Simulation summary

Formula; Symmetry; Functional; Remark; Result
ScCo4Au; No. 216; DFT (PBEsol); -; lowest zone-centre optic mode frequency (negative when imaginary) 115.5 cm⁻¹
Ba2Mg2Te3Se; No. 6; DFT-LDA; doubtful; effective mass of electrons 0.71 m_0
Ba2IrH5; No. 107; SOGGA; -; "hole conductivity effective mass (directional harmonic mean) 1.249 m_0; G_VRH 18.32 GPa; isotropic Young's modulus in the Voigt–Reuss–Hill (VRH) scheme 47.59 GPa; elastic stiffness constant C11 58.19 GPa; elastic stiffness constant C12 31.27 GPa"
CaYRh4; No. 216; r2SCAN meta-GGA; -; "near-Fermi-level density of states (DOS, window half-width ≈ 0.4 eV) 0.790 states/eV per atom; highest Gamma-point phonon wavenumber of the calculated cell 262.0 cm⁻¹"